Calculated properties

At the r²SCAN+D3(BJ) level, ordered InSe0.5S0.5 [P-6m2] ((0001)-plane biaxial strain: +1%) shows an electron effective mass of 0.14 m_e. According to mTASK, GdScO3 [P63/mmc] has an electron effective mass of 0.93 m_e.